compound & space group & theory & result \\
\hline
Sc$_{2}$FeIr$_{5}$B$_{2}$ & P4/mbm & r2SCAN & scandium electric field gradient (V$_{zz}$) -0.97 ×10²¹ V/m²; EFG asymmetry parameter η at the Sc site 0.22; magnitude of the Sc quadrupole coupling constant 5.18 MHz; highest-frequency Sc NQR line 1.10 MHz; iron electric field gradient (V$_{zz}$) 2.74 ×10²¹ V/m²; EFG asymmetry parameter η at the Fe site 0.00 \\
TaCoNi6 & P4/mmm & r2SCAN & magnitude of the Co quadrupole coupling constant 40.5 MHz; highest-frequency Co NQR line 8.62 MHz \\
K$_{6}$ZnO$_{4}$ & P6$_{3}$mc & r2SCAN & Zn–O nearest-neighbor distance 2.01 Å; K–O nearest-neighbor distance 2.63 Å \\
K$_{2}$Na$_{4}$Be$_{2}$O$_{5}$ & P4$_{2}$/mnm & r2SCAN & bulk elastic modulus 60 GPa \\